{"compound": "tetragonal Au2Ba", "space_group": "I4_1/amd", "method": "vdW-DF", "density of states within about 0.2 eV of the Fermi level [states/eV per atom]": 0.375}
{"compound": "hexagonal Br3FrNi", "space_group": "P6_3/mmc", "system": "neutral missing Br atom, periodic cell with 30 atoms", "method": "HSE06", "calculated widest gap near the Fermi level [eV]": 1.954, "calculated gap between filled and empty levels [eV]": 0.829, "net spin moment of the cell [μB]": 11, "largest spin moment on one atom [μB]": 1.646}
{"compound": "AsSeCl", "space_group": "C2/m", "method": "HSE06+D3", "lattice constant a [Å]": 12.81, "lattice constant b [Å]": 3.717, "lattice constant c [Å]": 6.490, "density [g/cm³]": 4.135, "mean distance to the nearest neighbour [Å]": 2.532, "β of the conventional cell [°]": 100.3}
{"compound": "tetragonal CuRhTi6", "space_group": "I4/mmm", "system": "(100) facet, 10.6-Å-thick slab", "method": "HSE06", "calculated band gap [eV]": 0.00}
{"compound": "tetragonal AgAu2Mg2", "space_group": "P4/mbm", "system": "In substitutional on Ag, sublattice concentration 1/8", "method": "v2-sregTM", "density of states within about 0.4 eV of the Fermi level [states/eV per atom]": 0.299}
{"compound": "AlB2-type B2Sc", "system": "Ru substitutional on Sc, sublattice concentration 1/8", "method": "r2SCAN", "lattice constant a [Å]": 3.105, "lattice constant c [Å]": 3.488, "mean distance from the doped site to its 12 nearest neighbours [Å]": 2.477, "change in volume per atom [%]": -3.400}
{"compound": "Zr4AuGaN2", "space_group": "P-6m2", "system": "(11-20) surface, 4.9 Å film", "method": "HSE06", "remark": "doubtful: it includes the strain energy of another functional's geometry", "surface energy [J/m²]": 1.79}
{"compound": "tetragonal Ir3W2Zn", "space_group": "P4/mmm", "method": "MS-PBEl", "remark": "doubtful", "density of states within about 0.4 eV of the Fermi level [states/eV per atom]": 0.458}
{"compound": "γ′-Co3Ta", "system": "Hf substitutional on Ta, sublattice concentration 1/8", "method": "r2SCAN", "density of states within about 0.4 eV of the Fermi level [states/eV per atom]": 0.835}
{"compound": "tetragonal Ge3RhSr", "space_group": "I4mm", "system": "(100) facet, 8.8-Å-thick slab", "method": "PBEsol", "density of states within about 0.2 eV of the Fermi level [states/eV per atom]": 0.573}
{"compound": "orthorhombic Ag4AlAu", "space_group": "Cmmm", "system": "neutral antisite Au on the Al sublattice, periodic cell with 36 atoms", "method": "HSE06", "density of states within about 0.4 eV of the Fermi level [states/eV per atom]": 0.251}
{"compound": "HfSnS2", "space_group": "R-3m", "system": "(11-20) surface, 13.9 Å film", "method": "r2SCAN", "density of states within about 0.2 eV of the Fermi level [states/eV per atom]": 0.461}
{"compound": "PtTe2", "space_group": "C2/m", "method": "rVV10", "density of states within about 0.4 eV of the Fermi level [states/eV per atom]": 0.378}
{"compound": "hexagonal Al2CaPd3", "space_group": "P6/mmm", "method": "SevenNet-0 (machine-learned potential)", "bulk modulus [GPa]": 104}
{"compound": "orthorhombic GaIn2P2Sb", "space_group": "Imm2", "system": "(010) facet, 6.3-Å-thick slab", "method": "HSE06", "surface energy [J/m²]": 0.71}
{"compound": "orthorhombic Al6Co5Pt", "space_group": "Cmmm", "system": "neutral missing Co atom (site 2 of 3), 36-atom host supercell, chemical potentials taken from the elemental phases", "method": "PET-OMat-S (machine-learned potential)", "formation energy [eV]": 1.24}